Calculated properties

orthorhombic NiEr2BaO5 (space group Immm); r2SCAN+SOC; computed energy band gap 0.47 eV
monoclinic In8Rh4Ir2SrBa (space group P2/m); r2SCAN meta-GGA; computed energy band gap 0.00 eV
orthorhombic AlCo3Ti2 (100) (space group Cmmm), slab thickness = 6.2 Å; r2SCAN meta-GGA (remark: doubtful); computed energy band gap 0.00 eV
rhombohedral PtY2Te (11-20) (space group R3m), slab thickness = 8.3 Å; HSE06 hybrid DFT; computed energy band gap 0.00 eV
TlCuHfS3 (space group Cmcm), (110) surface, 7.1 Å film; HSE06 hybrid DFT; computed energy band gap 2.39 eV
rhombohedral La4N2O (11-20) (space group R-3m), slab thickness = 9.1 Å; HSE06 hybrid DFT; computed energy band gap 0.00 eV
tetragonal ordered Cd0.5Hg0.5Te (space group I-42d); r2SCAN+D3(BJ)-ATM; computed energy band gap 0.36 eV
tetragonal AuCs2Br7 (space group I4/mmm); sX-LDA; computed energy band gap 1.72 eV
monoclinic Ga2Ag3Sr (110) (space group C2/m), slab thickness = 12.4 Å; r2SCAN+D4; computed energy band gap 0.00 eV
tetragonal Sn2ZnLu (100) (space group P4/nmm), slab thickness = 8.5 Å; HSE06 hybrid DFT; computed energy band gap 0.00 eV
InZrSc, (100)-oriented film, ≈8 Å thick, In → Ga substitution at the outermost In sites; HSE06 hybrid DFT; computed energy band gap 0.00 eV
chalcopyrite ZnSiSb2 (110), slab thickness = 10.7 Å; HSE06 hybrid DFT; computed energy band gap 0.69 eV